Compound  Case  Method  Remark  Base-10 logarithm of the equilibrium fractional coverage of the intact adsorbate at 250 °C, without reactions
bare Ru(0001)  MoO2Cl2 adsorbed, 1.01 nm² cell, gas at 10 Pa  transition-state theory on optB88-vdW//r2SCAN+rVV10  not checked against measurements; the adsorbed molecule has a nearly broken bond  0.0